Computed values

compound; symmetry; case; functional; remark; result
excess fluorine atom in a-Ti₄₂Si₈N₅₀; -; ensemble average over cells, tunneling effects ignored; RPBE + harmonic transition-state theory on rescaled r2SCAN geometries and vibrations; "not checked against measurements; a most stable site has a host atom moved to another place, and a lower one may have been missed; mostly host atoms move at a saddle, so the prefactor is poor; for H in metallic glasses such barriers are mostly above the measured ones; a learned potential made the glass; may be off by several orders of magnitude"; "log₁₀[D(25 °C)/(m²/s)] -49.2; log₁₀[D(100 °C)/(m²/s)] -40.7; log₁₀[D(400 °C)/(m²/s)] -25.7"
MoN; Pnma; Hᵢ diffusion, slowest axis [100], without tunneling correction; PBEsol + harmonic transition-state theory on rescaled r2SCAN geometries and vibrations; "not checked against measurements; most of the impurity would be trapped at vacancies, so a measured diffusivity would be lower"; "log10 diffusivity (m²/s, T = 100 °C) -21.8; log10 diffusivity (m²/s, T = 400 °C) -14.7; log10 diffusivity (m²/s, T = 800 °C) -11.5; diffusion activation energy Q (from the slope of the Arrhenius plot at 400 °C) 1.18 eV; log₁₀ of the diffusivity prefactor in m²/s at 400 °C -5.9"
excess oxygen atom in a-W₂N; -; ensemble average over cells, tunneling effects ignored; PBEsol + harmonic transition-state theory on rescaled r2SCAN geometries and vibrations; "not checked against measurements; a cell of the glass isn't fully settled; one hop may have a higher saddle; for H in metallic glasses such barriers are mostly above the measured ones; a learned potential made the glass; may be off by several orders of magnitude"; "log₁₀[D(25 °C)/(m²/s)] -50.4; log₁₀[D(100 °C)/(m²/s)] -41.6; log₁₀[D(400 °C)/(m²/s)] -26.0"
CoAl; Pm3̄m; Oᵢ diffusion; r2SCAN + harmonic transition-state theory; "not checked against measurements; run without spin, though r2SCAN would give the crystal moments; the barrier differs much at the rougher settings that chose the path; most of the impurity would be trapped at vacancies, so a measured diffusivity would be lower"; "log10 diffusivity (m²/s, T = 100 °C) -13.3; log10 diffusivity (m²/s, T = 400 °C) -10.6; log10 diffusivity (m²/s, T = 800 °C) -9.4; diffusion activation energy Q (from the slope of the Arrhenius plot at 400 °C) 0.45 eV; log₁₀ of the diffusivity prefactor in m²/s at 400 °C -7.3"
Ta₂N; P3̄1m; Oᵢ diffusion, in the (001) plane, along the fastest axis; r2SCAN+rVV10 + harmonic transition-state theory on rescaled r2SCAN geometries and vibrations; not checked against measurements; "log10 diffusivity (m²/s, T = 100 °C) -24.0; log10 diffusivity (m²/s, T = 400 °C) -16.2; log10 diffusivity (m²/s, T = 800 °C) -12.6; diffusion activation energy Q (from the slope of the Arrhenius plot at 400 °C) 1.29 eV; log₁₀ of the diffusivity prefactor in m²/s at 400 °C -6.5"
CuAl₂; I4/mcm; Cᵢ diffusion, direction of minimum diffusivity, lying in the (001) plane; r2SCAN+rVV10 + harmonic transition-state theory on rescaled r2SCAN geometries and vibrations; not checked against measurements; "log10 diffusivity (m²/s, T = 100 °C) -34.5; log10 diffusivity (m²/s, T = 400 °C) -21.6; log10 diffusivity (m²/s, T = 800 °C) -15.6; diffusion activation energy Q (from the slope of the Arrhenius plot at 400 °C) 2.14 eV; log₁₀ of the diffusivity prefactor in m²/s at 400 °C -5.6"
TiSi₂; Fddd; Hᵢ diffusion, no tunneling, with a the shortest axis and c the longest, in the fastest direction, along [010]; r2SCAN+rVV10 + harmonic transition-state theory on rescaled r2SCAN geometries and vibrations; not checked against measurements; "log10 diffusivity (m²/s, T = 100 °C) -11.9; log10 diffusivity (m²/s, T = 400 °C) -9.4; log10 diffusivity (m²/s, T = 800 °C) -8.2; diffusion activation energy Q (from the slope of the Arrhenius plot at 400 °C) 0.40 eV; log₁₀ of the diffusivity prefactor in m²/s at 400 °C -6.5"
Ir; Fm3̄m; Iᵢ diffusion, along the migration path, I displaces a host Ir atom and occupies its site; RPBE + harmonic transition-state theory on rescaled r2SCAN geometries and vibrations; "not checked against measurements; the small cell strains the interstitial, raising its energy; the small cell strains the saddle, raising its energy; most of the impurity would be trapped at vacancies, so a measured diffusivity would be lower"; "log10 diffusivity (m²/s, T = 100 °C) -26.9; log10 diffusivity (m²/s, T = 400 °C) -17.5; log10 diffusivity (m²/s, T = 800 °C) -13.1; diffusion activation energy Q (from the slope of the Arrhenius plot at 400 °C) 1.56 eV; log₁₀ of the diffusivity prefactor in m²/s at 400 °C -5.8"
V; Im3̄m; Cᵢ diffusion; r2SCAN + harmonic transition-state theory; "this method missed its lab check on diffusivities; run without spin, though r2SCAN would give the crystal moments"; "log10 diffusivity (m²/s, T = 100 °C) -21.7; log10 diffusivity (m²/s, T = 400 °C) -15.0; log10 diffusivity (m²/s, T = 800 °C) -11.9; diffusion activation energy Q (from the slope of the Arrhenius plot at 400 °C) 1.12 eV; log₁₀ of the diffusivity prefactor in m²/s at 400 °C -6.6"
Cu; Fm3̄m; Hᵢ diffusion, tunneling neglected; r2SCAN+rVV10 + harmonic transition-state theory on rescaled r2SCAN geometries and vibrations; the same calculation in r2SCAN missed its lab check on activation energies; "log10 diffusivity (m²/s, T = 100 °C) -12.2; log10 diffusivity (m²/s, T = 400 °C) -9.5; log10 diffusivity (m²/s, T = 800 °C) -8.3; diffusion activation energy Q (from the slope of the Arrhenius plot at 400 °C) 0.44 eV; log₁₀ of the diffusivity prefactor in m²/s at 400 °C -6.2"
excess nitrogen atom in a-WSi₂; -; ensemble average over cells, tunneling effects ignored; PBEsol + harmonic transition-state theory on rescaled r2SCAN geometries and vibrations; "not checked against measurements; for H in metallic glasses such barriers are mostly above the measured ones; a learned potential made the glass; may be off by several orders of magnitude"; "log₁₀[D(25 °C)/(m²/s)] -39.1; log₁₀[D(100 °C)/(m²/s)] -32.6; log₁₀[D(400 °C)/(m²/s)] -21.0"
excess fluorine atom in a-Ta₄N₅; -; ensemble average over cells, tunneling effects ignored; r2SCAN + harmonic transition-state theory; "not checked against measurements; a most stable site has a host atom moved to another place, and a lower one may have been missed; an unconverged hop may be higher; for H in metallic glasses such barriers are mostly above the measured ones; a learned potential made the glass; may be off by several orders of magnitude"; "log₁₀[D(25 °C)/(m²/s)] -59.1; log₁₀[D(100 °C)/(m²/s)] -48.6; log₁₀[D(400 °C)/(m²/s)] -29.9"
NbAl₃; I4/mmm; Oᵢ diffusion, [001] direction, where diffusivity is lowest; RPBE + harmonic transition-state theory on rescaled r2SCAN geometries and vibrations; not checked against measurements; "log10 diffusivity (m²/s, T = 100 °C) -22.1; log10 diffusivity (m²/s, T = 400 °C) -14.9; log10 diffusivity (m²/s, T = 800 °C) -11.6; diffusion activation energy Q (from the slope of the Arrhenius plot at 400 °C) 1.20 eV; log₁₀ of the diffusivity prefactor in m²/s at 400 °C -6.0"
TaC; Fm3̄m; Hᵢ diffusion, tunneling neglected; PBEsol + harmonic transition-state theory on rescaled r2SCAN geometries and vibrations; "not checked against measurements; most of the impurity would be trapped at vacancies, so a measured diffusivity would be lower"; "log10 diffusivity (m²/s, T = 100 °C) -8.9; log10 diffusivity (m²/s, T = 400 °C) -7.8; log10 diffusivity (m²/s, T = 800 °C) -7.3; diffusion activation energy Q (from the slope of the Arrhenius plot at 400 °C) 0.19 eV; log₁₀ of the diffusivity prefactor in m²/s at 400 °C -6.4"
TaN; P6̄m2; Fᵢ diffusion, ∥ [001], fastest axis; RPBE + harmonic transition-state theory on rescaled r2SCAN geometries and vibrations; "not checked against measurements; a lower path may have been missed"; "log10 diffusivity (m²/s, T = 100 °C) -50.9; log10 diffusivity (m²/s, T = 400 °C) -30.9; log10 diffusivity (m²/s, T = 800 °C) -21.6; diffusion activation energy Q (from the slope of the Arrhenius plot at 400 °C) 3.33 eV; log₁₀ of the diffusivity prefactor in m²/s at 400 °C -5.9"
Ag; Fm3̄m; Oᵢ diffusion; PBEsol + harmonic transition-state theory on rescaled r2SCAN geometries and vibrations; the same calculation in r2SCAN missed its lab check on diffusivities; "log10 diffusivity (m²/s, T = 100 °C) -13.0; log10 diffusivity (m²/s, T = 400 °C) -10.0; log10 diffusivity (m²/s, T = 800 °C) -8.6; diffusion activation energy Q (from the slope of the Arrhenius plot at 400 °C) 0.49 eV; log₁₀ of the diffusivity prefactor in m²/s at 400 °C -6.3"
Ni₃Si; Pm3̄m; Cᵢ diffusion; PBEsol + harmonic transition-state theory on rescaled r2SCAN geometries and vibrations; not checked against measurements; "log10 diffusivity (m²/s, T = 100 °C) -34.4; log10 diffusivity (m²/s, T = 400 °C) -21.3; log10 diffusivity (m²/s, T = 800 °C) -15.2; diffusion activation energy Q (from the slope of the Arrhenius plot at 400 °C) 2.19 eV; log₁₀ of the diffusivity prefactor in m²/s at 400 °C -4.9"
ScAl; Pm3̄m; Clᵢ diffusion; RPBE + harmonic transition-state theory on rescaled r2SCAN geometries and vibrations; "not checked against measurements; most of the impurity would be trapped at vacancies, so a measured diffusivity would be lower"; "log10 diffusivity (m²/s, T = 100 °C) -21.8; log10 diffusivity (m²/s, T = 400 °C) -14.8; log10 diffusivity (m²/s, T = 800 °C) -11.6; diffusion activation energy Q (from the slope of the Arrhenius plot at 400 °C) 1.15 eV; log₁₀ of the diffusivity prefactor in m²/s at 400 °C -6.2"
Rh; Fm3̄m; Heᵢ diffusion; PBEsol + harmonic transition-state theory on rescaled r2SCAN geometries and vibrations; "not checked against measurements; rough, as the barrier is comparable to kT; most of the impurity would be trapped at vacancies, so a measured diffusivity would be lower"; "log10 diffusivity (m²/s, T = 100 °C) -10.1; log10 diffusivity (m²/s, T = 400 °C) -8.9; log10 diffusivity (m²/s, T = 800 °C) -8.4; diffusion activation energy Q (from the slope of the Arrhenius plot at 400 °C) 0.20 eV; log₁₀ of the diffusivity prefactor in m²/s at 400 °C -7.4"
Al₃Sc; Pm3̄m; Nᵢ diffusion; RPBE + harmonic transition-state theory on rescaled r2SCAN geometries and vibrations; not checked against measurements; "log10 diffusivity (m²/s, T = 100 °C) -18.9; log10 diffusivity (m²/s, T = 400 °C) -13.3; log10 diffusivity (m²/s, T = 800 °C) -10.7; diffusion activation energy Q (from the slope of the Arrhenius plot at 400 °C) 0.92 eV; log₁₀ of the diffusivity prefactor in m²/s at 400 °C -6.4"
RuSi; Pm3̄m; Oᵢ diffusion; PBEsol + harmonic transition-state theory on rescaled r2SCAN geometries and vibrations; "not checked against measurements; most of the impurity would be trapped at vacancies, so a measured diffusivity would be lower; reaching this path from the most stable site may cost more"; "log10 diffusivity (m²/s, T = 100 °C) -12.9; log10 diffusivity (m²/s, T = 400 °C) -10.3; log10 diffusivity (m²/s, T = 800 °C) -9.1; diffusion activation energy Q (from the slope of the Arrhenius plot at 400 °C) 0.44 eV; log₁₀ of the diffusivity prefactor in m²/s at 400 °C -7.0"
TiAlN₂; I4₁/amd; Fᵢ diffusion, at rest F takes a site of N and pushes that atom out, in the slowest direction, within the (001) plane; PBEsol + harmonic transition-state theory on rescaled r2SCAN geometries and vibrations; "not checked against measurements; most of the impurity would be trapped at vacancies, so a measured diffusivity would be lower; reaching this path from the most stable site may cost more"; "log10 diffusivity (m²/s, T = 100 °C) -24.6; log10 diffusivity (m²/s, T = 400 °C) -16.7; log10 diffusivity (m²/s, T = 800 °C) -13.0; diffusion activation energy Q (from the slope of the Arrhenius plot at 400 °C) 1.31 eV; log₁₀ of the diffusivity prefactor in m²/s at 400 °C -6.9"
Os; P6₃/mmc; Oᵢ diffusion, direction of minimum diffusivity, lying in the (001) plane; r2SCAN + harmonic transition-state theory; "this method missed its lab check on diffusivities; most of the impurity would be trapped at vacancies, so a measured diffusivity would be lower; reaching this path from the most stable site may cost more"; "log10 diffusivity (m²/s, T = 100 °C) -37.3; log10 diffusivity (m²/s, T = 400 °C) -23.4; log10 diffusivity (m²/s, T = 800 °C) -17.0; diffusion activation energy Q (from the slope of the Arrhenius plot at 400 °C) 2.31 eV; log₁₀ of the diffusivity prefactor in m²/s at 400 °C -6.1"
TiB₂; P6/mmm; Oᵢ diffusion, in the (001) plane, along the fastest axis; r2SCAN+rVV10 + harmonic transition-state theory on rescaled r2SCAN geometries and vibrations; "not checked against measurements; most of the impurity would be trapped at vacancies, so a measured diffusivity would be lower"; "log10 diffusivity (m²/s, T = 100 °C) -17.3; log10 diffusivity (m²/s, T = 400 °C) -12.6; log10 diffusivity (m²/s, T = 800 °C) -10.4; diffusion activation energy Q (from the slope of the Arrhenius plot at 400 °C) 0.78 eV; log₁₀ of the diffusivity prefactor in m²/s at 400 °C -6.7"
RuTi; Pm3̄m; Hᵢ diffusion, tunneling neglected; RPBE + harmonic transition-state theory on rescaled r2SCAN geometries and vibrations; not checked against measurements; "log10 diffusivity (m²/s, T = 100 °C) -11.0; log10 diffusivity (m²/s, T = 400 °C) -9.1; log10 diffusivity (m²/s, T = 800 °C) -8.2; diffusion activation energy Q (from the slope of the Arrhenius plot at 400 °C) 0.32 eV; log₁₀ of the diffusivity prefactor in m²/s at 400 °C -6.7"
RhSi; Pnma; B migration by the interstitial mechanism, in the slowest direction, along [010]; RPBE + harmonic transition-state theory on rescaled r2SCAN geometries and vibrations; not checked against measurements; "log10 diffusivity (m²/s, T = 100 °C) -25.8; log10 diffusivity (m²/s, T = 400 °C) -17.1; log10 diffusivity (m²/s, T = 800 °C) -13.1; diffusion activation energy Q (from the slope of the Arrhenius plot at 400 °C) 1.44 eV; log₁₀ of the diffusivity prefactor in m²/s at 400 °C -6.3"
Ni₃Al; Pm3̄m; Bᵢ diffusion; RPBE + harmonic transition-state theory on rescaled r2SCAN geometries and vibrations; "not checked against measurements; run without spin, though r2SCAN would give the crystal moments"; "log10 diffusivity (m²/s, T = 100 °C) -36.4; log10 diffusivity (m²/s, T = 400 °C) -22.6; log10 diffusivity (m²/s, T = 800 °C) -16.1; diffusion activation energy Q (from the slope of the Arrhenius plot at 400 °C) 2.30 eV; log₁₀ of the diffusivity prefactor in m²/s at 400 °C -5.3"
Mo₃Al; Pm3̄n; Oᵢ diffusion; r2SCAN + harmonic transition-state theory; not checked against measurements; "log10 diffusivity (m²/s, T = 100 °C) -12.7; log10 diffusivity (m²/s, T = 400 °C) -10.0; log10 diffusivity (m²/s, T = 800 °C) -8.8; diffusion activation energy Q (from the slope of the Arrhenius plot at 400 °C) 0.44 eV; log₁₀ of the diffusivity prefactor in m²/s at 400 °C -6.7"
W; Im3̄m; Bᵢ diffusion; PBEsol + harmonic transition-state theory on rescaled r2SCAN geometries and vibrations; the same calculation in r2SCAN missed its lab check on diffusivities; "log10 diffusivity (m²/s, T = 100 °C) -28.5; log10 diffusivity (m²/s, T = 400 °C) -18.7; log10 diffusivity (m²/s, T = 800 °C) -14.2; diffusion activation energy Q (from the slope of the Arrhenius plot at 400 °C) 1.63 eV; log₁₀ of the diffusivity prefactor in m²/s at 400 °C -6.5"
Ru; P63/mmc; P migration by the interstitial mechanism, in the slowest direction, within the (001) plane; r2SCAN + harmonic transition-state theory; "not checked against measurements; the small cell strains the interstitial, raising its energy; the small cell strains the saddle, raising its energy; most of the impurity would be trapped at vacancies, so a measured diffusivity would be lower"; "log10 diffusivity (m²/s, T = 100 °C) -19.8; log10 diffusivity (m²/s, T = 400 °C) -13.7; log10 diffusivity (m²/s, T = 800 °C) -10.8; diffusion activation energy Q (from the slope of the Arrhenius plot at 400 °C) 1.01 eV; log₁₀ of the diffusivity prefactor in m²/s at 400 °C -6.1"
Pd2Si; P-62m; O migration by the interstitial mechanism, in the fastest direction, along [001]; PBEsol + harmonic transition-state theory on rescaled r2SCAN geometries and vibrations; "not checked against measurements; one saddle of the network is mostly a move of host atoms, with an assumed prefactor; reaching this path from the most stable site may cost more"; "log10 diffusivity (m²/s, T = 100 °C) -19.8; log10 diffusivity (m²/s, T = 400 °C) -13.9; log10 diffusivity (m²/s, T = 800 °C) -11.2; diffusion activation energy Q (from the slope of the Arrhenius plot at 400 °C) 0.96 eV; log₁₀ of the diffusivity prefactor in m²/s at 400 °C -6.7"
W₂C; P3̄1m; Hᵢ diffusion, slowest axis [001], without tunneling correction; r2SCAN + harmonic transition-state theory; "not checked against measurements; most of the impurity would be trapped at vacancies, so a measured diffusivity would be lower; reaching this path from the most stable site may cost more"; "log10 diffusivity (m²/s, T = 100 °C) -20.4; log10 diffusivity (m²/s, T = 400 °C) -14.2; log10 diffusivity (m²/s, T = 800 °C) -11.4; diffusion activation energy Q (from the slope of the Arrhenius plot at 400 °C) 1.01 eV; log₁₀ of the diffusivity prefactor in m²/s at 400 °C -6.6"